- Y4SbAsSe2 [P2/m], substitutional gallium impurity at the arsenic site (Ga_As), on 1 of 4 sublattice sites: GGA-PBEsol (remark: doubtful) energy of substitution 2.04 eV
- LiNbO3-type MgTiO3 [R3c], substitutional bismuth impurity at the titanium site (Bi_Ti), on 1 of 8 sublattice sites: TASK computed highest occupied to lowest unoccupied eigenvalue gap 0.322 eV
- Mn3Co [P4/mmm], (110) surface, 3.9 Å film: HSE (remark: doubtful) electron work function 3.74 eV
- 1T-WSe2 [P-3m1]: optB88-vdW DOS near EF (about ±0.4 eV) 0.481 states/eV per atom
- CuSnSb [F-43m], substitutional cadmium impurity at the copper site (Cd_Cu), on 1 of 8 sublattice sites: SCAN+rVV10 (remark: doubtful: it includes the strain energy of another functional's geometry) energy of substitution 0.56 eV
- ZrTiW2Si8 [C222], neutral silicon monovacancy (V_Si) (next to 9 Si, 1 Ti, 2 W and 2 Zr), 24-site supercell: GGA-PBEsol DOS near EF (about ±0.4 eV) 0.326 states/eV per atom
- K2SnSe3 [P-1], neutral tin self-interstitial (Sn_i), 36-atom supercell, referenced to the pure elements: r²SCAN ΔEf 1.05 eV
- Cs2Cu2ZrTe4 [C222], substitutional scandium impurity at the zirconium site (Sc_Zr), on 1 of 4 sublattice sites: r²SCAN+SOC (remark: doubtful: it includes the strain energy of another functional's geometry) energy of substitution 0.25 eV
- Pt3Cu2Al3 [P4mm], neutral copper monovacancy (V_Cu) (next to 4 Al and 8 Pt), 32-atom supercell, referenced to the pure elements: LDA (remark: doubtful: it includes the strain energy of another functional's geometry) ΔEf 0.81 eV
- CsCl-type CoFe, substitutional gold impurity at the cobalt site (Au_Co), on 1 of 16 sublattice sites: MACE-MPA-0 (machine-learned potential) energy of substitution 1.49 eV
- ZrPd2Al5 [I4/mmm], (100) slab, thickness t = 4.1 Å: HSE (remark: doubtful: it includes the strain energy of another functional's geometry) γ_surf 1.70 J m⁻²
- LiMgInO3 [Imm2]: HSE computed lowest direct band-gap energy E_dir 4.558 eV
- KH2N [P21212], neutral hydrogen monovacancy (V_H), 32-site supercell: GGA-PBEsol net μ_spin per cell 1 μB
- Sn2OF5 [C2/m], Ge substituting for Sn (site 1 of 3), 25% Ge: GGA-PBEsol computed largest gap near EF 1.972 eV, computed highest occupied to lowest unoccupied eigenvalue gap 1.972 eV
- WMoS3Se [Cm], neutral Mo interstitial, 36-atom cell: HSE06+D3(BJ) (remark: doubtful) computed largest gap near EF 0.468 eV
- CdSnBi2 [I-42d], (110) slab, thickness t = 9.5 Å: HSE computed lowest direct band-gap energy E_dir 0.616 eV
- Hf2Zr6ON [Fm-3m]: GGA-PBEsol aggregate compressional wave velocity VP 5.373 km/s, isotropic aggregate VS 3.005 km/s, elastic Debye temperature θD 379.0 K
- BaI2O6 [C2/c]: sX-LDA computed electronic band gap 4.83 eV
- ordered K1.5Na1.5Sb [Cm]: GGA-PBEsol cell parameter a 9.561 Å, b 5.525 Å, cell parameter along the c axis 10.56 Å, mass per unit volume 2.558 g/cm3, average nearest-neighbor distance 3.316 Å, mean Sb–neighbor distance (11 nearest neighbors) 3.496 Å
- TlZnCl3 [Cc], neutral chlorine monovacancy (V_Cl) (site 3 of 3), 30-site supercell: r²SCAN net μ_spin per cell 1 μB, largest single-site spin moment (m_max) 0.114 μB
- Hf2Mn3Ga [R-3m], neutral Mn-on-Ga antisite, 24-atom cell: r²SCAN (remark: doubtful) DOS near EF (about ±0.4 eV) 0.954 states/eV per atom, spin polarization near the Fermi level -13.69 %, net μ_spin per cell 20.22 μB, largest single-site spin moment (m_max) 2.664 μB
- Sc4ZrAg5 [P4/mmm], (110) slab, thickness t = 4.7 Å: r²SCAN+D3(BJ)-ATM DOS near EF (about ±0.2 eV) 1.375 states/eV per atom
- InCrO2 [R-3m], substitutional magnesium impurity at the indium site (Mg_In), on 1 of 7 sublattice sites: HSE DOS near EF (about ±0.4 eV) 0.048 states/eV per atom, spin polarization near the Fermi level 8.50 %, net μ_spin per cell 20.59 μB, largest single-site spin moment (m_max) 2.630 μB
- CdBr2 [R-3m], two-dimensional (2D) nanosheet, 2-layer: r²SCAN+rVV10 energy of cleavage 0.21 J m⁻²
- W2Mo3S9Se [Cm], two-dimensional (2D) nanosheet, 2-layer: LDA (remark: doubtful) ionization energy 5.44 eV
- Hf2Zn2Ga [Cmmm], (100) slab, thickness t = 10.5 Å: r²SCAN electron work function 4.49 eV
- Li4RuH6 [R-3c], neutral interstitial oxygen atom (O_i), 44-site supercell: DD-r²SCANH computed largest gap near EF 4.707 eV, computed highest occupied to lowest unoccupied eigenvalue gap 4.707 eV
- HfZr5Al2N2 [Amm2]: r²SCAN mean Zr–neighbor distance (2 nearest neighbors) 2.274 Å
- fcc Pd, substitutional lithium dopant (Li_Pd), on 1 of 27 sublattice sites: HSE DOS near EF (about ±0.4 eV) 1.214 states/eV per atom
- VTaO4 [P21/c], (010) surface, 4.7 Å film: HSE largest single-site spin moment (m_max) 1.610 μB
- In3Ga5Se4S4 [P3m1], I substituting for Se (site 4 of 4), 1 in 12: HSE06+D3(BJ) computed largest gap near EF 1.368 eV, computed highest occupied to lowest unoccupied eigenvalue gap 0.000 eV
- TaSn2S2Se4 [P3m1], neutral selenium monovacancy (V_Se) (site 2 of 4), 36-site supercell: rVV10 DOS near EF (about ±0.4 eV) 0.334 states/eV per atom